compound & symmetry & method & bulk modulus [GPa] & expt. \\
\hline
BAlSb$_2$ & R3m & DFT-PBE & 62 & - \\
InAlO$_3$ & R32 & DFT-PBE & 187 & - \\
zincblende boron arsenide & - & rev-vdW-DF2 & 134 & bulk modulus = 148 GPa (cubic) \\
Au$_5$Sb & R32 & PET-OMat-S (machine-learned potential) & 115 & - \\